Formula & Symmetry & Method & Heat of formation [eV/atom] & measured \\
\hline
NiTa$_3$S$_6$ & P6$_3$/mcm, no. 193 & r²SCANh & -1.22 & - \\
Rb$_4$Sr(O$_2$)$_3$ & P3, no. 143 & DFT-r2SCAN & -1.29 & - \\
U$_3$Fe$_4$Ge$_4$ & Immm, no. 71 & DFT-r2SCAN & -0.29 & - \\
NiP2 & Pnma & DFT-r2SCAN & -0.38 & NiP2 (C2/c): formation enthalpy -40 kcal/mol, or -0.578 eV/atom (298 K) \\
MnAg$_5$O$_2$ & R-3m, no. 166 & DFT-r2SCAN & -0.71 & - \\
SrMgMnSb2 & C2 & DFT-r2SCAN & -0.80 & - \\
MnI$_2$·2H$_2$O & Immm, no. 71 & r²SCAN+rVV10 & -0.97 & MnI2(H2O)2 (phase not stated): formation enthalpy -194.5 kcal/mol (298 K) \\
GaSiBr3 & P21/m & DFT-r2SCAN & -0.70 & - \\
LiNiInF$_6$ & P321, no. 150 & r²SCAN+U & -2.74 & - \\
CrO(SO$_4$) & Cm, no. 8 & r²SCAN+U & -1.67 & - \\
Cs$_3$RbPdI$_2$ & R-3m, no. 166 & DFT-PBE & -0.80 & - \\
BaBOF3 & P21/c & DFT-r2SCAN & -3.57 & - \\
Tl$_2$SnTe$_2$ & Cm, no. 8 & r²SCAN+rVV10 & -0.30 & - \\
Hg$_2$SnSe$_4$ & I-4, no. 82 & r²SCAN+rVV10 & -0.32 & - \\
Sc$_2$FeCo$_3$ & R-3m, no. 166 & DFT-r2SCAN & -0.28 & - \\
CrVTeBr3 & Pm & r²SCAN+U+rVV10 & -0.76 & - \\